DFT results

Crystal & System & Method & Remark & Thermochemical threshold energy at 0 K [eV] \\
\hline
gas-phase dissociative ionization e⁻ + CH2OMe → HCHO + CH3⁺ + 2 e⁻ & parent molecule: methoxymethyl radical & B2GP-PLYP-D3(BJ)//ωB97X-D3(BJ) & not checked against measurements & 10.08 \\
gas-phase dissociative electron attachment e⁻ + Hf(NMe2)2(NEtMe) → Hf(NMe2)2 + NEtMe⁻ & - & B2GP-PLYP-D3(BJ)//ωB97X-D3(BJ) & not checked against measurements & 3.21 \\
the gas-phase dissociative ionization e⁻ + InCl2(OH2) → InCl2⁺ + H2O + 2 e⁻ & - & r²SCAN-D4//ωB97X-D3(BJ) & not checked against measurements & 8.90 \\
gas-phase dissociative electron attachment e⁻ + LaCl2(NEtMe) → LaCl(NEtMe) + Cl⁻ & - & ωB97M-V//ωB97X-D3(BJ) & not checked against measurements & 1.94 \\
gas-phase dissociative ionization e⁻ + Mg(iPr)Cl → MgCl⁺ + iPr + 2 e⁻ & - & PBE0-D3(BJ)//ωB97X-D3(BJ) & not checked against measurements & 9.81 \\
gas-phase ion-pair formation e⁻ + GeH2Et → GeH2⁻ + C2H5⁺ + e⁻ & - & PBE0-D3(BJ)//ωB97X-D3(BJ) & not checked against measurements & 9.05 \\
electron-induced heterolysis IrO(OH)$_2$ → IrO(OH)⁺ + OH⁻ in the gas phase & - & PBE0-D3(BJ)//ωB97X-D3(BJ) & not checked against measurements & 11.13 \\
electron-induced dipolar dissociation of gaseous TaH$_2$Cl$_2$ into Cl⁻ and TaH$_2$Cl⁺ & - & CCSD(T)//ωB97X-D3(BJ) & not checked against measurements & 9.26 \\
gas-phase dissociative electron attachment e⁻ + BMe2Cl → BMe2 + Cl⁻ & - & CCSD(T)//ωB97X-D3(BJ) & not checked against measurements & 1.81 \\
the gas-phase dissociative ionization e⁻ + PH → P + H⁺ + 2 e⁻ & - & CCSD(T)//ωB97X-D3(BJ) & not checked against measurements & 16.59 \\
the gas-phase dissociative electron attachment e⁻ + MoF5(SH) → MoF4(SH) + F⁻ & - & ωB97M-V//ωB97X-D3(BJ) & not checked against measurements & -0.50 \\
dissociative electron capture by gaseous NbO(OH)₂ to give Nb(OH)₂ + O⁻ & - & r²SCAN-D4//ωB97X-D3(BJ) & not checked against measurements & 5.91 \\
gas-phase dissociative electron attachment e⁻ + AsH2(OSiMe3) → AsH2⁻ + OSiMe3 & - & ωB97M-V//ωB97X-D3(BJ) & not checked against measurements & 2.21 \\
the gas-phase dissociative electron attachment e⁻ + BH2(NEtMe) → BH(NEtMe) + H⁻ & - & PBE0-D3(BJ)//ωB97X-D3(BJ) & not checked against measurements & 3.75 \\
gas-phase dissociative ionization e⁻ + V(OiPr) → V⁺ + OiPr + 2 e⁻ & - & B2GP-PLYP-D3(BJ)//ωB97X-D3(BJ) & not checked against measurements & 10.51 \\
gas-phase dissociative electron attachment e⁻ + SiMe → Si + CH3⁻ & - & CCSD(T)//ωB97X-D3(BJ) & not checked against measurements & 2.88 \\
gas-phase DEA pathway of Nb(NH$_2$)$_3$ with Nb(NH$_2$)$_2$⁻ as the ionic fragment and NH$_2$ as the neutral fragment & - & B2GP-PLYP-D3(BJ)//ωB97X-D3(BJ) & not checked against measurements; spin-contaminated & 3.59 \\
the gas-phase ion-pair formation e⁻ + Ir(NO) → Ir⁻ + NO⁺ + e⁻ & - & ωB97M-V//ωB97X-D3(BJ) & not checked against measurements; includes a large, rough spin-orbit shift & 10.14 \\
gas-phase dissociative electron attachment e⁻ + ZrEtCl2 → ZrCl2⁻ + C2H5 & - & ωB97M-V//ωB97X-D3(BJ) & not checked against measurements & 1.45 \\
gas-phase dissociative ionization e⁻ + TiCp2Me → TiCpMe⁺ + Cp + 2 e⁻ & - & PBE0-D3(BJ)//ωB97X-D3(BJ) & not checked against measurements & 10.03 \\
gas-phase dissociative electron attachment e⁻ + BH(NEtMe) → BH + NEtMe⁻ & - & PBE0-D3(BJ)//ωB97X-D3(BJ) & not checked against measurements & 4.36 \\
gas-phase dissociative ionization e⁻ + Ga(O)Me → GaO⁺ + CH3 + 2 e⁻ & - & ωB97M-V//ωB97X-D3(BJ) & not checked against measurements & 12.68 \\
the gas-phase dissociative ionization e⁻ + FSO3H → OSFO2⁺ + H + 2 e⁻ & parent molecule: fluorosulfonic acid & r²SCAN-D4//ωB97X-D3(BJ) & not checked against measurements & 17.15 \\
gas-phase dissociative ionization e⁻ + Zr(NH2)2(NMe2) → Zr(NH2)2⁺ + NMe2 + 2 e⁻ & - & CCSD(T)//ωB97X-D3(BJ) & not checked against measurements & 10.16 \\